Calculated properties

According to HSE06, a hafnium interstitial in m-HfO$_2$ (net spin 1 μB at charge +3 and 0 μB at charge +2) (remark: the host also self-traps holes; such energies were too low in their lab check) has a classical (Franck-Condon) emission energy for radiative hole capture at charge +2 of 3.11 eV and a vertical valence-band-to-defect transition energy, initial charge +3 of 4.70 eV.